[r2SCAN+rVV10] monoclinic (P21/c) HfO2 with Sr on 3.12% of the cation sites and Ta on 6.25% of the cation sites, stress-free, one quasi-random Hf29Ta2SrO64 cell: effective CN of O = 3.4, mean interatomic distance from O to its bonded neighbors = 2.123 Å
[r2SCAN+rVV10] HfO₂ in the antipolar Pbca structure, dual-substituted on the cation sublattice with 6.25% Al and 6.25% Nb, clamped to the polar phase's (001) plane at 0% biaxial strain, in its own lowest orientation, one quasi-random Hf28Al2Nb2O64 cell: effective CN of O = 3.4, mean interatomic distance from O to its bonded neighbors = 2.117 Å
[r2SCAN+rVV10] Li-Al codoped zincblende ZnO with 4.17% and 4.17% of the cations replaced, respectively, stress-free, one quasi-random Zn44Li2Al2O48 cell: effective CN of O = 3.9, mean interatomic distance from O to its bonded neighbors = 1.951 Å
[r2SCAN+rVV10] HfO₂ in the antipolar Pbca structure, dual-substituted on the cation sublattice with 9.38% Y and 9.38% V, stress-free, one quasi-random Hf26Y3V3O64 cell: effective CN of O = 3.3, mean interatomic distance from O to its bonded neighbors = 2.102 Å
[r2SCAN+rVV10] antipolar o-Hf₀.₅Zr₀.₅O₂ (Pbca) with 3.12% Ba cation substitution compensated by 1.56% vacancies on the O sublattice, clamped to the polar phase's (001) plane at 0% biaxial strain, in its own lowest orientation, one quasi-random Zr16Hf15BaO63 cell: effective CN of O = 3.3, mean interatomic distance from O to its bonded neighbors = 2.139 Å
[r2SCAN+rVV10] tetragonal (P42/nmc) Hf0.5Zr0.5O2 with Y on 6.25% of the cation sites and Cl on 3.12% of the anion sites, stress-free, one quasi-random Hf15Zr15Y2O62Cl2 cell (remark: the tetragonal cell is distorted, and is tetragonal only on average): effective CN of O = 3.2, mean interatomic distance from O to its bonded neighbors = 2.140 Å, effective CN of Cl = 3.7, mean interatomic distance from Cl to its bonded neighbors = 2.616 Å
[r2SCAN+rVV10] antipolar o-Hf₀.₅Zr₀.₅O₂ (Pbca) with 6.25% Ba cation substitution compensated by 3.12% vacancies on the O sublattice, clamped to the polar phase's (111) plane at +2% biaxial strain, in its own lowest orientation, one quasi-random Hf15Zr15Ba2O62 cell: effective CN of O = 3.2, mean interatomic distance from O to its bonded neighbors = 2.145 Å
[r2SCAN+rVV10] antipolar o-Hf₀.₅Zr₀.₅O₂ (Pbca) with 6.25% Er cation substitution compensated by 1.56% vacancies on the O sublattice, clamped to the polar phase's (001) plane at 0% biaxial strain, in its own lowest orientation, one quasi-random Hf15Zr15Er2O63 cell: effective CN of O = 3.4, mean interatomic distance from O to its bonded neighbors = 2.145 Å
[r2SCAN+rVV10] polar orthorhombic (Pca21) Hf0.25Zr0.75O2 with La on 12.5% of the cation sites and compensating vacancies on 3.12% of the O sites, stress-free, one quasi-random Zr21Hf7La4O62 cell (remark: the polar phase is strongly distorted): effective CN of O = 3.3, mean interatomic distance from O to its bonded neighbors = 2.157 Å
[r2SCAN+rVV10] Zn₀.₆₇Mg₀.₃₃O:Sn with compensating cation vacancies, layered hexagonal with the layers fixed flat, cation-site fractions 4.17% Sn and 4.17% vacant, stress-free, one quasi-random Zn28Mg16Sn2O48 cell: effective CN of O = 4.4, mean interatomic distance from O to its bonded neighbors = 2.028 Å
[r2SCAN+rVV10] polar orthorhombic (Pca21) ZrO2 with Y on 6.25% of the cation sites and W on 3.12% of the cation sites, stress-free, one quasi-random Zr29Y2WO64 cell: effective CN of O = 3.3, mean interatomic distance from O to its bonded neighbors = 2.139 Å